{"compound": "ruthenium silicide (RuSi)", "space_group": "Pm-3m, cubic", "system": "[221] tensile deformation with full transverse and shear relaxation", "method": "r²SCAN", "strain perpendicular to both the pulling direction and [1-10] at 1% axial extension [%]": -0.2, "strain perpendicular to both the pulling direction and [1-10] at 2.5% axial extension [%]": -0.5, "strain perpendicular to both the pulling direction and [1-10] at 5% axial extension [%]": -1.0}
{"compound": "W", "space_group": "Pm-3n, cubic", "system": "A15-type, [110] tensile loading, transverse and shear stresses relaxed", "method": "r²SCAN", "strain perpendicular to both the pulling direction and [001] at 15% axial extension [%]": -6.1}
{"compound": "Co", "space_group": "P63/mmc", "system": "in tension along [2-1-13], other stresses relaxed", "method": "GGA-PBEsol", "remark": "past the first instability in PBEsol", "lateral strain ε_lat parallel to [01-10] at 8.8% axial extension [%]": -0.8, "lateral strain ε_lat parallel to [01-10] at 10% axial extension [%]": -0.7, "lateral strain ε_lat parallel to [01-10] at 10.6% axial extension [%]": -0.6, "lateral strain ε_lat parallel to [01-10] at 11.2% axial extension [%]": -0.5, "lateral strain ε_lat parallel to [01-10] at 11.9% axial extension [%]": -0.3, "lateral strain ε_lat parallel to [01-10] at 12.5% axial extension [%]": 0.0}
{"compound": "Cu", "space_group": "Fm-3m, cubic", "system": "ordered alloy with Ta substituting for 1 of 16 Cu atoms, neutral Cu15Ta cell of space group Im-3m, uniaxial tension along [110], other stress components relaxed", "method": "r²SCAN", "strain perpendicular to both the pulling direction and [001] at 1% axial extension [%]": 0.2, "strain perpendicular to both the pulling direction and [001] at 2.5% axial extension [%]": 0.5, "strain perpendicular to both the pulling direction and [001] at 5% axial extension [%]": 1.3, "strain perpendicular to both the pulling direction and [001] at 6.2% axial extension [%]": 1.8, "strain perpendicular to both the pulling direction and [001] at 7.5% axial extension [%]": 2.5}